* SrCu [P63/mmc, no. 194], (11-20)-oriented surface: r2SCAN meta-GGA r2SCAN molecular adsorption energy of NH3 -0.73 eV
* ZrAuZn4 [P6/mmm, no. 191], (0001)-oriented surface: r2SCAN meta-GGA r2SCAN molecular adsorption energy of NH3 -0.68 eV
* Sr3FeN3 [P63/m], (10-11) surface: r2SCAN meta-GGA r2SCAN molecular adsorption energy of NH3 -0.74 eV
* ScGa [Cmcm], (010) surface: r2SCAN meta-GGA r2SCAN molecular adsorption energy of NH3 -1.00 eV
* GdC2 [I4/mmm], (001) surface: r2SCAN meta-GGA r2SCAN molecular adsorption energy of NH3 -0.75 eV
* fluorite-type cobalt disilicide, (111)-oriented surface: r2SCAN meta-GGA r2SCAN molecular adsorption energy of NH3 -0.77 eV
* Hf3Ni4Ge4 [Immm], (121) surface: r2SCAN meta-GGA r2SCAN molecular adsorption energy of NH3 -1.44 eV
* Hf2AsP [P63/mmc, no. 194], (10-10)-oriented surface: r2SCAN meta-GGA r2SCAN molecular adsorption energy of NH3 -1.31 eV
* Ti4C3N [R-3m, no. 166], (01-18)-oriented surface: r2SCAN meta-GGA r2SCAN molecular adsorption energy of NH3 -0.80 eV
* LaSn2 [Cmmm, no. 65], (151)-oriented surface: r2SCAN meta-GGA r2SCAN molecular adsorption energy of NH3 -0.88 eV
* La9Sb5O5 [P4/n], (001) surface: r2SCAN meta-GGA r2SCAN molecular adsorption energy of NH3 -0.72 eV
* Sc3SiTe2 [C2/m], (131) surface: r2SCAN meta-GGA r2SCAN molecular adsorption energy of NH3 -1.12 eV
* pentacopper silicide [P-62m, no. 189], (0001)-oriented surface: r2SCAN meta-GGA r2SCAN molecular adsorption energy of NH3 -0.59 eV
* Y2Zn7Al [P4mm], (112) surface: r2SCAN meta-GGA r2SCAN molecular adsorption energy of NH3 -1.17 eV
* InAl4Sb5 [Imm2], (100) surface: r2SCAN meta-GGA r2SCAN molecular adsorption energy of NH3 -1.50 eV
* Nb4O5 [P42/nmc, no. 137], (201)-oriented surface: r2SCAN meta-GGA r2SCAN molecular adsorption energy of NH3 -1.25 eV
* Sc3Tl [Pm-3m, no. 221], (111)-oriented surface: r2SCAN meta-GGA r2SCAN molecular adsorption energy of NH3 -0.77 eV
* Th5Pb3 [P63/mcm, no. 193], (10-12)-oriented surface: r2SCAN meta-GGA r2SCAN molecular adsorption energy of NH3 -1.00 eV
* Sc4AsS3 [I4/mmm, no. 139], (100)-oriented surface: r2SCAN meta-GGA r2SCAN molecular adsorption energy of NH3 -0.90 eV
* Ca2Ag12Ga5 [R-3m, no. 166], (11-20)-oriented surface: r2SCAN meta-GGA r2SCAN molecular adsorption energy of NH3 -0.97 eV
* Hg4In5Se [R-3m], (10-2) surface: r2SCAN meta-GGA r2SCAN molecular adsorption energy of NH3 -0.51 eV
* inverse Heusler Fe2CoSi [F-43m], (110) surface: r2SCAN meta-GGA r2SCAN molecular adsorption energy of NH3 -0.86 eV
* Sc3Te2Se2 [C2/m, no. 12], (001)-oriented surface: r2SCAN meta-GGA r2SCAN molecular adsorption energy of NH3 -1.25 eV
* LaCu2Ge2 [I4/mmm, no. 139], (103)-oriented surface: r2SCAN meta-GGA r2SCAN molecular adsorption energy of NH3 -0.83 eV
* CoSbSe [P2/m, no. 10], (100)-oriented surface: r2SCAN meta-GGA r2SCAN molecular adsorption energy of NH3 -0.16 eV
* CoCu3Ga6 [P3m1, no. 156], (0001)-oriented surface: r2SCAN meta-GGA r2SCAN molecular adsorption energy of NH3 -0.99 eV
* Hf2ZrC2 [R-3m, no. 166], (0001)-oriented surface: r2SCAN meta-GGA r2SCAN molecular adsorption energy of NH3 -0.97 eV
* La2Al2Sn [P4/mbm], (201) surface: r2SCAN meta-GGA r2SCAN molecular adsorption energy of NH3 -0.88 eV
* Li5MgPb3 [P3m1, no. 156], (11-20)-oriented surface: r2SCAN meta-GGA r2SCAN molecular adsorption energy of NH3 -0.96 eV
* HfZnGe2 [P4/nmm], (112) surface: r2SCAN meta-GGA r2SCAN molecular adsorption energy of NH3 -1.32 eV
* CsCl-type ZrZn, (110)-oriented surface: r2SCAN meta-GGA r2SCAN molecular adsorption energy of NH3 -1.14 eV
* NaCl-type dysprosium monosulfide, (100)-oriented surface: r2SCAN meta-GGA r2SCAN molecular adsorption energy of NH3 -0.83 eV